Computed values

crystal, space group, system, functional, remark, formation energy from the elements [eV per atom], expt.
SnCa6GeO2, Fm-3m, -, PBE+D2, doubtful: it includes the strain energy of another functional's geometry, -1.79, -
MoHfN2, P-6m2, -, DFT (PBE), -, -0.86, -
InAl5As2P4, P1, -, MACE-MPA-0+D3(BJ) (machine-learned potential), -, -0.46, -
In2Sb2S3Te3, Cm, -, PBE+D3(BJ), -, -0.35, -
SiSSe, P1, -, DFT (PBEsol), -, -0.53, -
Sn5CdO6, Pm, "ultrathin sheet, 1L", PBE+D3(BJ), -, -1.13, -
B2 NiAl, Pm-3m, -, optB86b-vdW, doubtful: it includes the strain energy of another functional's geometry, -0.67, "formation enthalpy = -117.6 kJ/mol (298 K, solid alloy from solid Ni and Al)"
2-MnP4, -, -, PET-OMat-S (machine-learned potential), -, -0.41, -
BiSbTe3, R3m, "sheet, 1 layer", PET-MAD-S 1.6+D3(BJ) (machine-learned potential), -, -0.15, -
cubic SnCsBr3, Pm-3m, -, PET-OMat-S (machine-learned potential), -, -1.37, -
GeSiCSn, Cm, -, DFT (PBEsol), doubtful: it includes the strain energy of another functional's geometry, 0.42, -
zinc blende BiGa, F-43m, -, DFT (PBE), doubtful: it includes the strain energy of another functional's geometry, 0.00, -
Al2Ga4SbPAs4, C2, -, MACE-MPA-0 (machine-learned potential), -, -0.37, -
Al4AsP3, Cm, -, r2SCAN meta-GGA, doubtful: it includes the strain energy of another functional's geometry, -0.71, -
Pb4SSeTe2, R3m, -, DFT (PBE), -, -0.53, -
Mo2Nb3Ta, P-3m1, -, DFT-LDA, doubtful: it includes the strain energy of another functional's geometry, -0.07, -
Al6Te2SSe3, -, ultrathin sheet, rSCAN, doubtful: it includes the strain energy of another functional's geometry, -0.73, -
Al2TiScO6, R3, -, MACE-MPA-0 (machine-learned potential), -, -3.19, -
Zn3MgCd2O6, P1, -, MACE-MPA-0 (machine-learned potential), -, -1.60, -
AuPd2Pt12, C2/m, -, SevenNet-l3i5 (machine-learned potential), -, -0.01, -
Al2InN3, Cm, -, DFT (PBEsol), doubtful: it includes the strain energy of another functional's geometry, -0.92, -
Ag4AuBi, C2, -, DFT-LDA, -, 0.08, -
Ag2Y3, P4/mbm, -, DFT (PBE), -, -0.25, -
Zn4Se3O, Amm2, -, DFT (PBE), -, -0.74, -